r2SCAN run on Σ5 (310)[001] symmetric tilt coincidence-site-lattice boundary in CsCl-type RuAl with Ni occupying the Al site, substitutional at the most open Al site, one solute per 0.84 nm² (remark: not checked against measurements) finished: bulk-to-segregation-site energy difference for the solute, substitutional in bulk RuAl as reference (negative = exothermic segregation) = -0.54 eV
PBEsol run on orthorhombic zirconium digermanide (ZrGe2) (Cmcm), relaxed using the r2SCAN functional, c the shortest axis and b the longest finished: average Fermi velocity = 6.03 ×10⁵ m/s
ωB97M-V//PBE0-D3(BJ) run on the gas-phase reaction AlH3(SMe2) → AlH3 + Me2S (remark: this method missed its lab check) finished: bond dissociation enthalpy at 298 K = 88.1 kJ mol⁻¹, ΔG_rxn at 298 K and 1 bar = 48 kJ mol⁻¹, ΔG_rxn at 500 K and 1 bar = 21 kJ mol⁻¹, ΔG_rxn at 700 K and 1 bar = -5 kJ mol⁻¹
PBE0-D3(BJ)//ωB97X-D3(BJ) run on gas-phase dissociative ionization e⁻ + InMe2(OCH2CF3) → InMe2 + OCH2CF3⁺ (rearranged) + 2 e⁻ (remark: not checked against measurements) finished: 0 K thermochemical limit for the reaction = 11.45 eV
optB88-vdW//rev-vdW-DF2 run on the reaction CH2CHCHCH2* → CH2CHCCH2* + H* on Rh(211) (remark: not checked against measurements) finished: ΔrE for separately adsorbed species = 0.56 eV
optB88-vdW//rev-vdW-DF2 run on reaction ring-C6* → chain-C6* on Al/Rh-terminated RhAl(110), chain-C6: a chain of bare carbon atoms, ring-C6: a ring of bare carbon atoms (remark: not checked against measurements) finished: ΔrE for separately adsorbed species = -1.47 eV
binary-encounter-Bethe (BEB) theory on Hartree-Fock orbitals with an ωB97M-V threshold run on gaseous AsMe2(NCO), name: (isocyanato)dimethylarsine (remark: not checked against measurements) finished: total electron-impact ionization cross section at 70 eV = 13.1 Å², total electron-impact ionization cross section at 100 eV = 12.9 Å², total electron-impact ionization cross section at 200 eV = 10.4 Å², total electron-impact ionization cross section at 500 eV = 6.15 Å², total electron-impact ionization cross section at 1000 eV = 3.74 Å²
rev-vdW-DF2 run on elementary step MoCl5* → MoCl4* + Cl* on CH3-covered Mo(110) with 3.6 preadsorbed CH3 per nm², surface cell area 1.12 nm² (remark: the saddle has no imaginary mode on a rigid slab; the layer rearranges into a higher form than its reference, and a lower one may exist) finished: molybdenum-chlorine distance in the activated complex (bond being broken) = 3.83 Å, total net Bader charge of the adsorbed species in the TS geometry = -1.81 e, ΔE_ZPE‡ for the forward reaction = -0.01 eV
transition-state theory on ωB97M-V//PBE0-D3(BJ) run on gas-phase reaction Ti(NMe2)4 → TiH(NMe2)3 + MeN=CH2 (remark: not checked against measurements) finished: decadic logarithm of k∞ in s⁻¹ at a temperature of 200 °C = -9.1, decadic logarithm of k∞ in s⁻¹ at a temperature of 300 °C = -5.2, decadic logarithm of k∞ in s⁻¹ at a temperature of 400 °C = -2.4
ωB97M-V//ωB97X-D3(BJ) run on MoO2Cl2⁻ + AsH3 dissociation channel of gas-phase MoO2Cl2(AsH3)⁻ (a loose complex of fragments) (remark: not checked against measurements) finished: E_diss at 0 K = 0.14 eV
harmonic transition-state theory on rev-vdW-DF2 run on reaction Al(CH3CH(CH3)O)(N(CH3)2)* → Al(CH3CH(CH3)O)* + N(CH3)2* on Al-terminated γ-TiAl(110) (remark: this method missed its lab check on barriers) finished: log10(k1/s⁻¹), forward step, T = 200 °C = 2.8, log10(k1/s⁻¹), forward step, T = 300 °C = 4.8, log10(k1/s⁻¹), forward step, T = 400 °C = 6.2, log₁₀(k_−1/s⁻¹), reverse step, per site with θ = 1 for each reacting adsorbate, T = 300 °C = 8.9
ωB97M-V/SMD//B3LYP-D4 run on the aqueous cleavage of the Ge-Si bond of GeH-Si at a corner of a ten-atom cage cut from silicon and capped with H, as on a (111) face, with Si elsewhere (a cluster model of SiGe) by water, 3 further explicit waters, in pure water, direct path with no adduct (remark: this method missed its lab check; ωB97M-V's barriers for Ge and SiGe are far above those from measured etch rates) finished: gas-phase electronic energy term in the Gibbs free energy barrier ΔG‡ at 25 °C = 175.2 kJ mol⁻¹, ΔΔG‡_solv (continuum model, 25 °C) = -23.7 kJ mol⁻¹, ZPE correction to the activation free energy at 25 °C = 1.0 kJ mol⁻¹, thermal correction to ΔH‡ at 25 °C (ZPE not included) = 1.5 kJ mol⁻¹, entropic barrier −TΔS‡ at 25 °C = 41.3 kJ mol⁻¹
scalar-relativistic Hartree-Fock run on an isolated pair of neutral S and V atoms, lowest electronic state found, head-on collision, by centre-of-mass energy (remark: not checked against measurements) finished: distance of closest approach r0 at E = 1000 eV = 0.4613 Å, distance of closest approach r0 at E = 3000 eV = 0.3021 Å
rev-vdW-DF2//r²SCAN+rVV10 run on non-crystalline Al2O3 with 7.2 surface OH groups per square nanometer, reaction O-H* + PH2(tBu) → O-PH2* + isobutane (PH2(tBu) = (tert-butyl)phosphine), 1.11 nm² supercell (remark: not checked against measurements; one patch of a glass that a learned potential made; other bonds change too; the slab has a lower form) finished: reaction energy from the separated reactants to the adsorbed products = -0.87 eV, ΔE_rxn (separated reactants → separated products) = -0.50 eV, E_des of the gaseous product = 0.36 eV
r2SCAN run on low-density amorphous structure of InGaZnO4 at 4.75 grams per cubic centimetre, O atom (bonded to 2 Ga and 1 Zn; 2.55 Å from the defect) at an O vacancy holding two H (charge 0; as two H on metals; the missing O was bonded to 2 In, 1 Ga and 1 Zn; nearest metals In at 2.0 Å, Ga at 2.3 Å, In at 2.5 Å, Zn at 2.5 Å and Zn at 3.4 Å) (remark: such values missed their lab check; a learned potential made the glass) finished: C_Q (e²qQ/h) of ¹⁷O = 5.05 MHz, quadrupolar asymmetry parameter ηQ = 0.87
ωB97M-V//ωB97X-D3(BJ) run on dissociation of an isolated CF3COOH molecule into CF3CO2 and H⁻ upon capture of a free electron, parent molecule: trifluoroacetic acid (remark: not checked against measurements) finished: 0 K thermochemical limit for the reaction = 4.09 eV